BiTeBr/GaS vdW heterojunction / HSE06 with r2SCAN's spin-orbit shift / theoretical lower sheet's gap: 3.30 eV / theoretical upper sheet's gap: 1.41 eV
HfSeS on PtSeTe / HSE06 with r2SCAN's spin-orbit shift (remark: unreliable, as it has next to no gap) / theoretical lower sheet's gap: 1.13 eV / theoretical upper sheet's gap: 1.41 eV
PtS2 on Mo0.25W0.75Se2 / HSE06 with r2SCAN's spin-orbit shift / theoretical lower sheet's gap: 1.74 eV / theoretical upper sheet's gap: 2.62 eV
PbI₂/MoO₃ vdW heterojunction / HSE06 with r2SCAN's spin-orbit shift (remark: unreliable, as it has next to no gap) / theoretical lower sheet's gap: 3.04 eV / theoretical upper sheet's gap: 2.54 eV
SnS/arsenene vdW heterojunction / HSE06 with r2SCAN's spin-orbit shift / theoretical lower sheet's gap: 2.12 eV / theoretical upper sheet's gap: 2.13 eV
MoO₃/ZrNCl vdW heterojunction / HSE06 with r2SCAN's spin-orbit shift (remark: unreliable, as it has next to no gap) / theoretical lower sheet's gap: 2.88 eV / theoretical upper sheet's gap: 3.04 eV
ZrSe₂/SiH vdW heterojunction / HSE06 with r2SCAN's spin-orbit shift / theoretical lower sheet's gap: 2.91 eV / theoretical upper sheet's gap: 1.08 eV
MoTe₂/phosphorene vdW heterojunction / HSE06 with r2SCAN's spin-orbit shift / theoretical lower sheet's gap: 1.55 eV / theoretical upper sheet's gap: 1.37 eV
In2Se3-oct/HgI₂ vdW heterojunction / HSE06 with r2SCAN's spin-orbit shift / theoretical lower sheet's gap: 2.56 eV / theoretical upper sheet's gap: 1.50 eV
MoSSe on Mo0.5W0.5Se2 / HSE06 with r2SCAN's spin-orbit shift / theoretical lower sheet's gap: 1.76 eV / theoretical upper sheet's gap: 1.94 eV
Mo₀.₅W₀.₅Se₂/HfS₂ vdW heterojunction / HSE06 with r2SCAN's spin-orbit shift / theoretical lower sheet's gap: 2.01 eV / theoretical upper sheet's gap: 1.76 eV
ZrS₂/PtTeSe vdW heterojunction / HSE06 with r2SCAN's spin-orbit shift / theoretical lower sheet's gap: 1.13 eV / theoretical upper sheet's gap: 1.98 eV
MoS2 on PtSe2 / HSE06 with r2SCAN's spin-orbit shift / theoretical lower sheet's gap: 1.74 eV / theoretical upper sheet's gap: 2.07 eV
MoO₃/SiH vdW heterojunction / HSE06 with r2SCAN's spin-orbit shift (remark: unreliable, as it has next to no gap) / theoretical lower sheet's gap: 2.91 eV / theoretical upper sheet's gap: 3.04 eV
HfSe₂/ZrSeS vdW heterojunction / HSE06 with r2SCAN's spin-orbit shift / theoretical lower sheet's gap: 1.38 eV / theoretical upper sheet's gap: 1.13 eV
HfS2 on WTe2 / HSE06 with r2SCAN's spin-orbit shift (remark: unreliable, as it has next to no gap) / theoretical lower sheet's gap: 1.14 eV / theoretical upper sheet's gap: 2.01 eV
ZrSSe/WS₂ vdW heterojunction / HSE06 with r2SCAN's spin-orbit shift / theoretical lower sheet's gap: 2.04 eV / theoretical upper sheet's gap: 1.38 eV
ZrS₂/PtTeS vdW heterojunction / HSE06 with r2SCAN's spin-orbit shift / theoretical lower sheet's gap: 1.23 eV / theoretical upper sheet's gap: 1.98 eV
SnSe₂/GeS vdW heterojunction / HSE06 with r2SCAN's spin-orbit shift / theoretical lower sheet's gap: 2.38 eV / theoretical upper sheet's gap: 1.45 eV
SnS on GaS / HSE06 with r2SCAN's spin-orbit shift / theoretical lower sheet's gap: 3.30 eV / theoretical upper sheet's gap: 2.13 eV
Mo₀.₅W₀.₅Se₂/WS₂ vdW heterojunction / HSE06 with r2SCAN's spin-orbit shift / theoretical lower sheet's gap: 2.04 eV / theoretical upper sheet's gap: 1.76 eV
BiBrTe/HfNBr vdW heterojunction / HSE06 with r2SCAN's spin-orbit shift / theoretical lower sheet's gap: 2.97 eV / theoretical upper sheet's gap: 1.41 eV
PtS₂/PtSe₂ vdW heterojunction / HSE06 with r2SCAN's spin-orbit shift / theoretical lower sheet's gap: 1.74 eV / theoretical upper sheet's gap: 2.62 eV
PtSSe/MoTeSe vdW heterojunction / HSE06 with r2SCAN's spin-orbit shift / theoretical lower sheet's gap: 1.59 eV / theoretical upper sheet's gap: 2.11 eV
ZrS2 on MoTeSe / HSE06 with r2SCAN's spin-orbit shift / theoretical lower sheet's gap: 1.59 eV / theoretical upper sheet's gap: 1.98 eV
BiTeBr on PbFI / HSE06 with r2SCAN's spin-orbit shift / theoretical lower sheet's gap: 2.77 eV / theoretical upper sheet's gap: 1.41 eV
MoS₂/HfSe₂ vdW heterojunction / HSE06 with r2SCAN's spin-orbit shift / theoretical lower sheet's gap: 1.13 eV / theoretical upper sheet's gap: 2.07 eV
PdS₂/MoSe₂ vdW heterojunction / HSE06 with r2SCAN's spin-orbit shift / theoretical lower sheet's gap: 1.79 eV / theoretical upper sheet's gap: 2.21 eV
Bi₂Te₃/antimonene vdW heterojunction / HSE06 with r2SCAN's spin-orbit shift (remark: unreliable, as it has next to no gap) / theoretical lower sheet's gap: 1.47 eV
WTe₂/HfSe₂ vdW heterojunction / HSE06 with r2SCAN's spin-orbit shift (remark: unreliable, as it has next to no gap) / theoretical lower sheet's gap: 1.13 eV / theoretical upper sheet's gap: 1.14 eV
PtSeS on WS2 / HSE06 with r2SCAN's spin-orbit shift / theoretical lower sheet's gap: 2.04 eV / theoretical upper sheet's gap: 2.11 eV
Sb₂Te₃/PdSe₂ vdW heterojunction / HSE06 with r2SCAN's spin-orbit shift / theoretical lower sheet's gap: 2.25 eV / theoretical upper sheet's gap: 0.718 eV